Simulation summary

- ordered Hf$_{0.2}$Zr$_{0.8}$N (space group I4/m, No. 87), neutral nitrogen-site vacancy ($\mathrm{V_{N}}$): DFT-r2SCAN vacancy-induced change in total magnetic moment 0.00 Bohr magnetons
- InAlO$_{3}$ (space group P6$_{3}$/mmc, No. 194), neutral oxygen-site vacancy ($\mathrm{V_{O}}$): DFT-r2SCAN vacancy-induced change in total magnetic moment 0.00 Bohr magnetons
- ScSbTe$_{3}$ (space group R3m, No. 160), neutral antimony-site vacancy ($\mathrm{V_{Sb}}$): r2SCAN+rVV10 vacancy-induced change in total magnetic moment 0.00 Bohr magnetons